Calculated properties

At the PET-MAD-S 1.6 (machine-learned potential) level, La3ZnIn2 in #123 ((001)-plane biaxial strain: +2.25%, cell clamped out of plane) shows an energy relative to the unstrained cell of 6.971 meV/atom and a mean in-plane stress, positive in tension of 1.639 GPa.